First-principles data

InGd3N in Pm-3m, (2 1 0) facet; r²SCAN; surface energy per unit area 1.3 J m-2
CuCdF4 in I4/mcm, (112) surface; r²SCAN+U+rVV10; surface energy per unit area 0.8 J m-2
InYCa in P6_3/mmc, (10-12) facet; r²SCAN; surface energy per unit area 0.9 J m-2
SnAg3Li3 in P6_3/m, (21-30) facet; r²SCAN+rVV10; surface energy per unit area 0.9 J m-2
GaNbRh2 in I4/mmm, (1 1 0) facet; r²SCAN; surface energy per unit area 2.4 J m-2
Al5Co6Fe in Cmmm, (1 1 0) facet; RPBE; surface energy per unit area 2.3 J m-2
Pt4PrB in P6/mmm, (10-12) facet; r²SCAN; surface energy per unit area 1.6 J m-2
Al4IrPrSi2 in P4/mmm, (0 0 1) facet, another cut; r²SCAN; surface energy per unit area 1.3 J m-2
Sb3S2 in R-3m, (01-12) facet; r²SCAN+rVV10; surface energy per unit area 0.1 J m-2
WN18 in P-3, (12-30) facet; r²SCAN+rVV10 (remark: perhaps lowered by a distortion); surface energy per unit area 0.1 J m-2
wolframite-type NbScO4 in P2/c, (1 1 1) facet; r²SCAN; surface energy per unit area 1.3 J m-2
Sc2ZnN in P63/mmc, (0001) surface; r²SCAN; surface energy per unit area 1.6 J m-2